Computed values

At the HSE06 with spin-orbit coupling where it matters, averaged at 300 K, over all directions level, dialuminum triselenide (Imm2) shows a mean hole mass in HSE06 of 0.90 mₑ. According to HSE06 with spin-orbit coupling where it matters, averaged at 300 K, over all directions, Mg3ZnO4 (I4/mmm) (carriers: holes) has a mean hole mass in HSE06 of 0.83 mₑ.